Simulation summary

LAK on r2SCAN geometries gives an O atom (bonded to 2 In, 1 Ga and 1 Zn at 1.93 to 2.24 Å) in amorphous InGaZnO4 (cooled at 3 K/ps) (defect-free, quenched sample 7) (remark: such values missed their lab check; a learned potential made the glass) a quadrupole coupling C_Q of ¹⁷O of 3.04 MHz.